crystal & space group & case & functional & remark & result \\
\hline
rhombohedral Ni3InSnSe2 & R-3m, No. 166 & neutral Sn-site vacancy (VSn), relative to the pure elements, supercell of 28 atoms & PET-OMat-S (machine-learned potential) & - & defect formation energy 1.31 eV \\
Pd12In3Sb & P4/mmm & neutral Sb-on-In antisite (site 1 of 2), 32-atom cell, from the pure elements & r2SCAN+SOC & doubtful: it includes the strain energy of another functional's geometry & defect formation energy 0.07 eV \\
monoclinic Mg2CdZnTe4 & Cm, No. 8 & - & MACE-MPA-0 (machine-learned potential) & - & bulk modulus B 36 GPa \\
Sc4HfAl2 & R-3m & (10-11) surface, 4.1 Å film & GGA-PBEsol & - & near-Fermi-level density of states (DOS, window half-width ≈ 0.2 eV) 1.843 states/eV per atom \\
(010)-oriented orthorhombic CsNa2H3 surface & Immm, No. 71 & 9.5-Å-thick slab & r²SCAN & - & electron affinity (EA) 0.40 eV \\
monoclinic Cu8LiZn5 & C2/m, No. 12 & - & HSE & doubtful: it includes the strain energy of another functional's geometry & enthalpy of mixing ΔH_mix from the Immm end members Cu4Zn3 and Cu4Li3 -18.88 meV/atom \\
cubic LiZrRhPb & F-43m, No. 216 & - & r2SCAN+SOC & - & average volume per atom 17.3 Å³ per atom \\
(010)-oriented orthorhombic TeO2 surface & Fdd2, No. 43 & 10.6-Å-thick slab & r²SCAN & - & E_surf 0.48 J/m2 \\
tetragonal LiAgCl2 & P-4m2, No. 115 & neutral Ag self-interstitial (Ag(i)), calculated in a cell of 32 atoms & HSE & - & maximum displacement of a host atom from its unrelaxed position 2.402 angstrom \\
tetragonal RuPt4Cu2Al & P4/mmm, No. 123 & neutral Cu-site vacancy (VCu) (next to 4 Al and 8 Pt), calculated in a cell of 32 atoms & HSE & - & near-Fermi-level density of states (DOS, window half-width ≈ 0.4 eV) 0.535 states/eV per atom \\
In7N3P3As & Cm & - & r²SCAN & - & enthalpy of formation -0.14 eV atom⁻¹ \\
monoclinic GeSi2 & P21/m, No. 11 & - & SevenNet-0 (machine-learned potential) & - & enthalpy of formation -0.01 eV atom⁻¹ \\
monoclinic PdAu2Al6 & C2/m, No. 12 & neutral Al-site vacancy (VAl) (next to 6 Al, 2 Au and 2 Pd), calculated in a cell of 45 atoms & r²SCAN & - & mean outward relaxation of the nearest neighbours around the defect -0.005 angstrom; maximum displacement of a host atom from its unrelaxed position 0.059 angstrom \\
orthorhombic Ca2GeP2 & Cmc21, No. 36 & neutral P on the Ge site (PGe), calculated in a cell of 30 atoms & HSE & - & theoretical widest gap in the density of states around E_F 0.233 eV; theoretical highest occupied to lowest unoccupied eigenvalue gap 0.000 eV \\
(11-20)-oriented trigonal SrAu2AgZn2 surface & P-3m1, No. 164 & 4.5-Å-thick slab & DFT-LDA & doubtful & near-Fermi-level density of states (DOS, window half-width ≈ 0.2 eV) 0.339 states/eV per atom \\
(010)-oriented monoclinic La2MnNiO6 surface & - & 5.4-Å-thick slab & HSE & - & magnetic moment 0.50 Bohr magnetons per atom \\
monoclinic FeOs2RuAl8 & Pm, No. 6 & - & PBEsol+DMFT & - & largest lasting magnetic moment of any d shell in the paramagnetic regime 0.672 Bohr magnetons; largest instantaneous d-shell magnetic moment 1.777 Bohr magnetons; m*/m_band 1.466 \\
(100)-oriented monoclinic LaSc2Rh9 surface & C2/m, No. 12 & 4.2-Å-thick slab & GGA-PBEsol & - & near-Fermi-level density of states (DOS, window half-width ≈ 0.2 eV) 1.403 states/eV per atom \\
Cs2NaLiTe2 & P-4m2 & - & PET-OMat-S+D3(BJ) (machine-learned potential) & - & elastic constant C44 5.66 GPa; VRH Poisson's ratio 0.295; longitudinal wave velocity of the polycrystalline aggregate 2.601 km/s; polycrystalline transverse sound velocity 1.402 km/s; Debye temperature from elastic constants 140.3 K \\
(10-10)-oriented hexagonal Ca6PdBi2 surface & P-62m, No. 189 & 21.7-Å-thick slab & GGA-PBEsol & - & vacuum work function 2.92 eV \\
(001)-oriented monoclinic TaNb2W8 surface & C2/m, No. 12 & 13.7-Å-thick slab & PET-MAD-S 1.6 (machine-learned potential) & - & E_surf 3.50 J/m2 \\
monoclinic EuCu2Al & C2/m, No. 12 & - & GGA-PBEsol & - & magnetic moment 1.74 Bohr magnetons per atom \\
tetragonal ordered Sr0.5Ca0.5Mg3 & P4/mmm, No. 123 & - & GGA-PBEsol & - & enthalpy of formation -0.04 eV atom⁻¹ \\
BaInTeO6 & P312 & (11-20) surface, 5.5 Å film & DFT-LDA & - & theoretical band gap 0.00 eV \\
(10-10)-oriented trigonal Ti3MoAl2 surface & P-3m1, No. 164 & 15.4-Å-thick slab & MACE-MPA-0 (machine-learned potential) & - & E_surf 1.98 J/m2 \\
rhombohedral TiVWFe9 & R3m, No. 160 & - & GGA-PBEsol & - & average volume per atom 11.1 Å³ per atom \\
CaAuAs & P-6m2 & - & r²SCAN & - & near-Fermi-level density of states (DOS, window half-width ≈ 0.2 eV) 0.233 states/eV per atom; mean carrier speed at the Fermi energy 4.476 10⁵ m/s \\
orthorhombic NbPd2 & Immm, No. 71 & Zn replacing Pd (ZnPd), 1 in every 18 substituted & HSE & - & near-Fermi-level density of states (DOS, window half-width ≈ 0.4 eV) 0.471 states/eV per atom \\
Sc2TiNbGe2 & P-4m2 & (001) surface, 14.6 Å film & r²SCAN & - & near-Fermi-level density of states (DOS, window half-width ≈ 0.2 eV) 0.583 states/eV per atom \\
(101)-oriented tetragonal ordered Ta0.2Nb0.8Mn surface & P4/mmm, No. 123 & 8.9-Å-thick slab & GGA-PBEsol & - & E_surf 3.46 J/m2 \\
(110)-oriented cubic MgCu2In surface & Fm-3m, No. 225 & 11.1-Å-thick slab & GGA-PBEsol & - & vacuum work function 4.22 eV \\
orthorhombic ordered WS1.5Se0.5 & Imm2, No. 44 & neutral interstitial H (H(i)), relative to the pure elements, supercell of 24 atoms & rev-vdW-DF2 & doubtful: it includes the strain energy of another functional's geometry & defect formation energy 1.31 eV \\